Simulation summary

| compound | symmetry | method | remark | computed absorption edge offset above Eg [eV] | direct absorption edge (α = 10 μm⁻¹) [eV] | direct optical absorption coefficient α at λ = 589 nm [per μm] | theoretical maximum power conversion efficiency of a 0.5 μm thick solar cell from direct absorption [%] |
|---|---|---|---|---|---|---|---|
| Ca2InIrO6 | P21/c | r2SCAN shifted to the HSE06 gap | - | 0.04 | 1.52 | 11 | 29.9 |
| PdLa₂S₃ | C2/c | r2SCAN+rVV10 shifted to the HSE06 gap | - | 0.11 | 2.79 | 4.9 | 24.6 |
| Zn₂AgLiF₈ | Cmmm | r2SCAN shifted to the HSE06 gap | - | 0.67 | 3.22 | 0.35 | 12.9 |
| Mg2WMoN4 | P-6m2 | r2SCAN shifted to the HSE06 gap | - | 1.26 | 2.91 | 0.00 | 5.8 |
| La₂SeS₂ | Cmc2₁ | r2SCAN+rVV10 shifted to the HSE06 gap | - | 0.62 | 3.00 | 1.3 | 13.9 |
| TlAu₂Rb₃Sb₂ | Pm | r2SCAN+rVV10 shifted to the HSE06 gap | - | 0.86 | 1.51 | 29 | 3.7 |
| BiCa₂F | P2₁/c | r2SCAN shifted to the HSE06 gap + spin-orbit coupling | - | 0.20 | 1.94 | 19 | 28.4 |
| YDy₃Tl₄S₈ | R3̄m | r2SCAN+rVV10 shifted to the HSE06 gap | 4f levels left out | 1.23 | 3.73 | 0.00 | 1.4 |
| TaCr₂Ba₄S₉ | P321 | r2SCAN shifted to the HSE06 gap | - | 0.52 | 1.79 | 7.5 | 19.0 |
| NbAg₃S₄ | Pmn2₁ | r2SCAN shifted to the HSE06 gap | - | 0.39 | 2.53 | 0.00 | 11.7 |
| Tb₃NTe₃ | P2₁/c | r2SCAN+rVV10 shifted to the HSE06 gap | 4f levels left out | 0.36 | 2.42 | 2.2 | 18.3 |
| AlInSe₂ | P1̄ | r2SCAN+rVV10 shifted to the HSE06 gap | - | 0.52 | 2.22 | 9.5 | 17.9 |